DFT results

Q: What does HSE06 on r2SCAN+rVV10 geometries give for polar orthorhombic (Pca21) Hf0.5Zr0.5O2 with Tm on 18.8% of the cation sites and compensating vacancies on 4.69% of the O sites (stress-free, one quasi-random Hf13Zr13Tm6O61 cell, uniform polarization reversal through the tetragonal structure) (remark: not checked against measurements; the polar phase is strongly distorted; the tetragonal structure is distorted; the reversed state isn't stable)?
A: The energy barrier to attain the tetragonal phase is 15.2 meV per formula unit.

Q: What does r2SCAN+rVV10 give for polar orthorhombic (Pca21) ZrO2 with Pr on 12.5% of the cation sites and compensating vacancies on 3.12% of the O sites (stress-free, one quasi-random Zr28Pr4O62 cell, uniform polarization reversal through the tetragonal structure) (remark: not checked against measurements; the polar phase is strongly distorted; the tetragonal structure is distorted; the reversed state isn't stable)?
A: The energy barrier to attain the tetragonal phase is 6.1 meV per formula unit.

Task: estimate the r2SCAN+rVV10 result for the polar Pca2₁ phase of Hf0.5Zr0.5O2 with 18.8 cat.% Pr and compensating vacancies on 4.69% of O sites (zero pressure, single Hf13Zr13Pr6O61 SQS realization, uniform (no nucleation or domain walls) switching through the tetragonal phase) (remark: not checked against measurements; the polar phase is strongly distorted; the tetragonal structure is distorted; the reversed state isn't stable).
Answer: energy barrier to attain the tetragonal phase 6.7 meV per formula unit